Calculated properties

HSE06 hybrid DFT run on SbAsI6 (R3, #146) finished: calculated direct gap Eg^dir = 2.57 eV